1. solid Re(C5H4I)(CO)3 (C5H4I has SMILES Ic1cc[cH-]c1), molecular crystal, space group P212121, 4 formula units per primitive cell: PBE0-D4//rev-vdW-DF2 (remark: the same calculation in rev-vdW-DF2 missed its lab check on differences between like compounds) magnitude of the static lattice energy (vibrations neglected) 102.4 kJ mol⁻¹, ΔH_sub(298 K) 97.2 kJ mol⁻¹, van der Waals (D4) contribution to the static-lattice sublimation energy 95.3 kJ mol⁻¹
2. single Si adatom on the Mo(211) surface: DFT-PBEsol (remark: not checked against measurements) energy change on adsorbing an isolated atom on the surface (negative if bound) -6.501 eV
3. added chlorine atom in amorphous W2C, mean over cells: r2SCAN on a learned potential's geometries (remark: a learned potential made the glass; too high, as those sites weren't relaxed in DFT) median energy of metastable sites above the most stable site 3.68 eV
4. GaSb (F-43m) with a substitutional zinc concentration of 1.1×10²¹ cm⁻³ (6.25% of the gallium sublattice), periodic array of neutral dopants, at the undoped r2SCAN+rVV10 lattice, no spin-orbit coupling: LAK on r2SCAN geometries (remark: the same calculation in HSE06 missed its lab check) doping-induced increase in optical bandgap 0.689 eV, hole effective mass from the plasma frequency 0.355 m_0, plasma energy E_p without background dielectric screening 2.07 eV
5. dissociation of adsorbed SiH3CH3 into adsorbed CH3 and SiH3 on mixed Co/Si-terminated CoSi(100) precovered with 20.5 cobalt atoms per nm², 1.17 nm² cell: optB88-vdW//rev-vdW-DF2 (remark: the same calculation in rev-vdW-DF2 missed its lab check on clean surfaces' barriers; the path may rise further; only an estimate, as no saddle converged; further bonds break past the saddle) E_TS − E(gas-phase reactant) -1.42 eV
6. the reaction Mo(NH3)P(PF3)4* → Mo(NH3)P(PF3)3* + PF3* on Mo/N-terminated β-Mo2N(001): harmonic transition-state theory on rev-vdW-DF2 (remark: this method missed its lab check on barriers) base-10 logarithm of the forward reaction rate constant in s⁻¹ at 200 °C 5.2, base-10 logarithm of the forward reaction rate constant in s⁻¹ at 300 °C 6.7, base-10 logarithm of the forward reaction rate constant in s⁻¹ at 400 °C 7.8, base-10 logarithm of the per-site reverse rate constant in s⁻¹ at 300 °C and unit coverages -2.0
7. N(CH3)2 detachment step on Al–Ru-terminated RuAl(110) (AlCp(N(CH3)2)2* → AlCp(N(CH3)2)* + N(CH3)2*): rev-vdW-DF2 (remark: this method missed its lab check) E_TS − E(gas-phase reactant) -2.91 eV
8. amorphous In-Ga-Zn-O (In:Ga:Zn = 1:2:1), O atom (of a hydroxyl; neighbours Ga at 1.99 Å (which has 5 O), Zn at 2.25 Å (4 O), In at 2.28 Å (6 O); H at 1.003 Å; 1.0 Å from the defect) at interstitial H (charge +1; as a hydroxyl; nearest metals Zn at 2.3 Å, In at 2.4 Å, Ga at 2.6 Å, In at 2.6 Å and Ga at 2.8 Å), 1 eV broadening, energy scale calibrated to ZnO's measured peak: r2SCAN with half a core hole (remark: such values missed their lab check; a learned potential made the glass) oxygen K-edge photoabsorption onset (defined by σ reaching 0.25 Mb) 533.11 eV, O K-edge XAS centroid (528–548 eV) 540.02 eV, energy position of peak 1 of 3 in the O K-edge X-ray absorption near-edge structure 536.9 eV, absorption peak position E_peak at the O K edge (peak 2 of 3) 539.9 eV, oxygen K-edge NEXAFS peak position (3rd peak out of 3) 546.6 eV
9. amorphous In-Ga-Zn-O (In:Ga:Zn = 1:4:1), O atom (of a hydroxyl; neighbours Ga at 1.85 Å (which has 4 O), In at 2.11 Å (5 O); H at 1.020 Å; 1.02 Å from the defect) at interstitial H (charge +1; as a hydroxyl; nearest metals In at 2.4 Å, Ga at 2.5 Å, Ga at 2.6 Å, Ga at 2.8 Å and Ga at 3.0 Å): r2SCAN with half a core hole (remark: such values missed their lab check; a learned potential made the glass) O K-edge absorption onset shift relative to the same atom without the defect 2.22 eV, O K-edge absorption centroid shift relative to the same atom without the defect 1.99 eV
10. gaseous AlMe3(NMe3), name: trimethyl(trimethylamine)aluminium: G0W0@ωB97X-D3(BJ)//ωB97X-D3(BJ) (remark: not checked against measurements) binding energy of occupied level 2, counted from the highest, with levels of like energy grouped 10.6 eV, binding energy of occupied level 3, counted from the highest, with levels of like energy grouped 12.7 eV, binding energy of occupied level 4, counted from the highest, with levels of like energy grouped 13.1 eV, binding energy of occupied level 5, counted from the highest, with levels of like energy grouped 13.9 eV, binding energy of occupied level 6, counted from the highest, with levels of like energy grouped 14.2 eV, binding energy of occupied level 7, counted from the highest, with levels of like energy grouped 15.1 eV
11. the second transition state in the aqueous cleavage of the Al-N bond of Al(OH)2(H2O)-NHAl(OH)2(H2O) (a cluster model of AlN) by two HF, 3 further explicit waters, etchant at 1 mol/L, its parts already together, a path on which the metal first binds the new group; at this point: Al-F forms: B3LYP-D4/C-PCM imaginary frequency (absolute value) 92 cm^-1, angle between the forming bond and the leaving-group bond 75 degrees
12. a-SiO2 surface with OH coverage of 4.1 nm⁻², etch step (*O)3SiF + CF4(g) → (*O)2SiF2 + *OCF3 (CF4 breaking the Si-O back bond), at the Si that starts bonded to F at 1.58, O at 1.60, O at 1.61 and O at 1.63 Å, whose 1.63 Å bond breaks, 1.45 nm² cell: transition-state theory on HSE06-D3(BJ)//r2SCAN+rVV10 (remark: r2SCAN+rVV10 missed its lab check on barriers; one patch of a glass that a learned potential made; one site of one small amorphous model; the reference surface relaxed to a lower form; the surface is metastable, as it has a lower form) log10(r/s⁻¹) for barrier crossing per vacant site from the gas at 1 Torr and 25 °C -50.2, log10(r/s⁻¹) for barrier crossing per vacant site from the gas at 1 Torr and 250 °C -27.7, log10(r/s⁻¹) for barrier crossing per vacant site from the gas at 1 Torr and 600 °C -15.5, log₁₀ of the surface reaction rate constant k (s⁻¹) from the adsorbed state at 25 °C -43.7, log₁₀ of the surface reaction rate constant k (s⁻¹) from the adsorbed state at 250 °C -19.8, log₁₀ of the surface reaction rate constant k (s⁻¹) from the adsorbed state at 600 °C -7.1